| Crystal | System | Functional | Remark | Result |
|---|---|---|---|---|
| the reaction CH2CHCHC* → CHCHCHC* + H* on Si-terminated C49-TiSi2(021) (axes a < c < b) | - | optB88-vdW//rev-vdW-DF2 | the same calculation in rev-vdW-DF2 missed its lab check | activation barrier from the adsorbed reactant 0.95 eV |
| SiF4* → SiF3* + F* on Si-terminated tetragonal MoSi2(112) with 14.5 F/nm² preadsorbed | slab cell with a surface area of 1.24 nm² | r²SCAN+rVV10//rev-vdW-DF2 | the same calculation in rev-vdW-DF2 missed its lab check on clean surfaces' barriers; the surface itself rearranges; the layer rearranges into a lower form than its reference; the layer has a lower arrangement that the search missed; counts from the reactant's rearranged layer; the top may be too high, as its layer is in a higher form than the reactant's; may include a further rebuilding of the surface; only an estimate, as no saddle converged | activation barrier from the adsorbed reactant 3.11 eV |
| the reaction CH3CHCHCH2* → CH2CHCHCH2* + H* on Mo(110) | - | optB88-vdW//rev-vdW-DF2 | the same calculation in rev-vdW-DF2 missed its lab check | activation barrier from the adsorbed reactant 0.36 eV |
| CH4(ads) → CH3(ads) + H(ads) on Rh(111) at a CH precoverage of 4.0 nm⁻² | slab cell with a surface area of 1.01 nm² | rev-vdW-DF2 | this method missed its lab check on clean surfaces' barriers | activation barrier from the adsorbed reactant 0.64 eV; reverse activation barrier from the separately adsorbed products 0.52 eV; energy of the transition state relative to the gas-phase reactant 0.47 eV; energy of the transition state less that on the clean surface, both relative to the gas -0.01 eV |